Computed values

rhombohedral BrCa2Sb in R-3m, #166 | r2SCAN+rVV10 | E_f -1.6 eV atom⁻¹
BaAg2Ge2 in I4/mmm | r2SCAN | E_f -0.4 eV atom⁻¹
cubic Br6K2Ti in Fm-3m, #225 | r2SCAN+rVV10 | E_f -1.7 eV atom⁻¹ [experiment: Br6K2Ti (phase not stated): formation enthalpy -1493 kJ/mol]
Zn2VN3 in Cmc21 | r2SCAN | E_f -0.6 eV atom⁻¹
vacancy-ordered double perovskite Cl6Rb2Ti | r2SCAN+rVV10 | E_f -2.2 eV atom⁻¹ [experiment: formation enthalpy -1767 kJ/mol]
monoclinic AgGa2ITe3 in Cm, #8 | r2SCAN+rVV10 | E_f -0.4 eV atom⁻¹
vacancy-ordered double perovskite Br6Cs2Zr | r2SCAN+rVV10 | E_f -1.9 eV atom⁻¹ [experiment: formation enthalpy -1665 kJ/mol (298 K)]